COOH* on N(CH3)2-precovered Mo(110), 2.7 N(CH3)2 nm⁻², cell cross-section 1.12 nm^2 | rev-vdW-DF2 | net charge of the adsorbed species by Bader analysis: -0.95 e | work function shift upon adsorption: 0.07 eV | highest unscaled harmonic adsorbate frequency ω_max: 3560 cm⁻¹
rearranged form of bare monoclinic HfO2(001), then modified (O replaced by 2 Cl: 5.7 per nm²), recoil ejection of HfCl2 from the surface, kick along the outward normal to the group HfCl2 as a whole, which has 1 Hf-O and 2 Hf-Cl bonds to the surface and whose Hf lies 1.98 Å below the highest atom, 1.06 nm² cell at 0 K, one trajectory after a recoil of 3.963 eV, the departing fragment being the kicked atoms with any ligands that hung on them, less any that have broken away | r2SCAN molecular dynamics (remark: may be off, as the trajectory didn't conserve energy well) | spin moment integrated in the departing fragment's atomic spheres at 596.02 fs: 0.00 μ_B | spin moment integrated in the departing fragment's atomic spheres at 749.02 fs: 0.00 μ_B | spin moment integrated in the departing fragment's atomic spheres at 887.02 fs: 0.00 μ_B
substitutional N on the O site near the interface of Al2O3 on GaN(0001), 2.7 Å from the Ga-face GaN (0001) interface (interface 1) into the amorphous Al2O3, bonded to 3 Al | HSE (remark: one site in one model; the glass itself may hold the carrier; includes a wider rearrangement of the stack; not converged with the cell's size; this method missed its lab check) | Et − Ev (+1/0), GaN: 0.27 eV | EC − Et (+1/0, GaN): 2.94 eV | defect level (+1/0) above EV of a-Al2O3: 0.98 eV | E_CBM(a-Al2O3) − ε(+1/0): 4.46 eV
titanium silicide TiSi2 (space group Fddd), free-standing (111) nanofilm (thickness 1.24 nm), cell setting a shortest and c longest, 20 layers thick, Si termination top and bottom with the cut 0.28 Å above the next Si layer, ordered adsorbed O at 4.4 nm⁻² on the top side only, 300 K, current flowing along [10-1] | PBEsol on rescaled r2SCAN geometries (remark: not checked against measurements; partly reconstructed from the ideal cut; for the clean film: partly reconstructed from the ideal cut) | ballistic conductance ratio G/G_clean (same crystallographic direction): 0.928
indium zinc oxide (amorphous, 2 In per 1 Zn), O atom (bonded to 2 In and 2 Zn; 3.12 Å from the defect) at interstitial H (charge -1; as H on metal; nearest metals Zn at 1.7 Å, In at 2.1 Å, In at 2.2 Å, In at 3.0 Å and In at 3.0 Å) | r²SCAN (remark: not checked against measurements; a learned potential made the glass; usually not the lowest form at this charge; without the cell's charged background, about 0.2 eV higher per unit of positive charge; with the core hole its sign may differ) | initial-state chemical shift of the O 1s binding energy from its mean in the defect-free film: 0.31 eV | initial-state O 1s core-level shift (CLS) from the same atom's binding energy in the pristine structure: -0.07 eV
association complex formed by ZrHF3 and BH3 in the gas phase before they exchange ligands to yield ZrH2F2 and BH2F, spin-zero state | ωB97X-D3(BJ) | B-F internuclear distance for the bond formed in going from reactants to products: 3.46 Å | B–F Mayer BO (bond made in the reaction): 0.00
H2 adsorbed on Al/Co-terminated CoAl(110) precovered with 7.7 Cl per nm², 0.91 nm² cell | rev-vdW-DF2 (remark: it may split as it lands) | net charge of the adsorbed species by Bader analysis: 0.00 e | work function shift upon adsorption: -0.01 eV | highest unscaled harmonic adsorbate frequency ω_max: 4278 cm⁻¹
wet-etch step in which aqueous HF2⁻ breaks the Si-Ge bond of the SiGe cluster model Si(GeH3)(OH)2-GeH3, 1 explicit waters beyond the reactants, c(etchant) = 1 mol/L, associative | PBE0-D3(BJ)/SMD//B3LYP-D4 (remark: this method missed its lab check; with so few waters the separated reactants lie too high, so the etchant seems too reactive) | free energy of the product complex with respect to the isolated reactants at 25 °C: -69.9 kJ mol⁻¹